Calculated properties

We ran rev-vdW-DF2 on Ag_3 cluster on the clean InP(110) surface (not reacted with the substrate) (remark: the same calculation in r2SCAN+rVV10 missed its lab check) and found that its energy of the heaped or upright form less the flat-lying form is 1.17 eV.

We ran r²SCAN on a defect pair of C incorporated on the N sublattice and the O interstitial in beta-Si<sub>3</sub>N<sub>4</sub> (charge +1, Cs symmetry, atom: the defect's O, with 1 C and 1 Si as neighbours) and found that its ω<sub>E</sub> (stiffest axis, all other atoms clamped) is 1276 1/cm, its ν̃_E (intermediate-stiffness axis, all other atoms fixed) is 439 1/cm and its single-atom vibrational frequency in the softest direction with all other atoms frozen is 309 1/cm.

When a Zn atom (bonded to 4 O; 3.95 Å from the defect) at an O vacancy holding one H (charge +1; as H on metal; the missing O was bonded to 1 In, 1 Ga and 1 Zn; nearest metals Zn at 2.0 Å, Ga at 2.0 Å, In at 2.5 Å, Ga at 2.7 Å and Ga at 3.1 Å) in amorphous-phase InGaZnO<sub>4</sub> is calculated with HSE06 on r2SCAN geometries (remark: such values missed their lab check; a learned potential made the glass), the C_Q(⁶⁷Zn) is 29.1 MHz.

We ran HISS on H interstitial near the amorphous Al<sub>2</sub>O<sub>3</sub>/amorphous InGaZn<sub>4</sub>O<sub>7</sub> interface (host a-Al<sub>2</sub>O<sub>3</sub>, depth from interface 2: 1.5 Å, bonded neighbors: 1 O at q = +1, 2 In at q = -1, Fermi level: VBM of a-InGaZn<sub>4</sub>O<sub>7</sub>, reservoir: H<sub>2</sub> molecules) (remark: one site in one model; not checked against measurements) and found that its defect formation energy in charge state +1 is -3.30 eV.

We ran r²SCAN on a defect pair of a substitutional Ag atom and the H interstitial in Si (M<sub>tot</sub> = 1 μ_B at q = +1, M<sub>tot</sub> = 2 μ_B at q = 0) (remark: the spin is unsure; this method missed its lab check) and found that its (0/+) CTL above the VBM is 0.06 eV and its (0/+) CTL below the CBM is 0.71 eV.

When C at the metal/ceramic-type coincidence boundary joining Cu(111) to the Si-terminated (111) face of 3C-SiC (most favorable segregation site, 1 solute per 0.72 nm², supercell with 13:9 surface cells, rotation angle 13.9°, in-plane strains in SiC of -1.4% and -1.4%) is calculated with r²SCAN (remark: an idealized interface, with no sites tried inside the SiC), the smallest C-Cu spacing around the C solute is 1.89 Å, the C solute charge from Bader analysis is -1.06 e and the site volume of the C solute from Voronoi tessellation is 6.9 Å3.

When the gas-phase dissociation c-C5H10⁺ → C5H9⁺ (SMILES [CH]1CCCC1) + H (parent molecule: cyclopentane) is calculated with ωB97M-V//ωB97X-D3(BJ) (remark: not checked against measurements), the dissociation energy (T = 0 K) is 0.95 eV.

When MoO2(C2H4)I adsorbed on Mo(110) is calculated with rev-vdW-DF2, the q<sub>ads</sub> (Bader) is -2.61 e, the adsorbate-induced work function change, one adsorbate per 1.12 nm² is -0.79 eV and the maximum harmonic vibrational wavenumber of the adsorbate is 2996 1/cm.

When scandium-doped wurtzite AlN (16.7% of cation sites) ((0001)-oriented film at -3% epitaxial strain, biaxial, one Al<sub>40</sub>Sc<sub>8</sub>N<sub>48</sub> special quasirandom structure, uniform switching through the hexagonal layered (h-BN-type) phase) is calculated with GGA-PBEsol, the P<sub>s</sub> = ΔP/2 along the c axis is 139.2 μC cm⁻².

When hexafluoroacetylacetone (enol) adsorbed on bare bixbyite Y2O3(111) (associative (non-dissociative) adsorption at 0.52 nm⁻²) is calculated with r2SCAN+rVV10 (remark: at best metastable, as a reacted form is lower in r2SCAN+rVV10), the min. d(O–Y), adsorbate O to surface Y is 2.46 Å, the min. d(F–Y), adsorbate F to surface Y is 2.57 Å and the min. d(C–O), adsorbate C to surface O is 1.38 Å.

We ran r²SCAN on an O self-interstitial in quartz (SiO<sub>2</sub>) (P3<sub>2</sub>21) (in the q = -2 charge state) and found that its net Bader charge of one oxygen atom located 0.0 Å from the centre of the defect is -1.60 e, its average net Bader charge of 2 silicon atoms at a distance of 1.7 Å from the defect centre is 3.22 e, its net Bader charge of one oxygen atom located 2.3 Å from the centre of the defect is -1.60 e, its net Bader charge of one oxygen atom located 2.4 Å from the centre of the defect is -1.60 e, its average net Bader charge of 2 oxygen atoms at a distance of 2.5 Å from the defect centre is -1.60 e and its net Bader charge of one oxygen atom located 2.8 Å from the centre of the defect is -1.61 e.

We ran GGA-PBEsol on a freestanding 0.4 nm thick membrane with (110) surface orientation, made of AlCo (Pm-3m) (2-layer slab) and found that its optimized spacing between layers 1 and 2, counted from the top surface is 2.013 Å.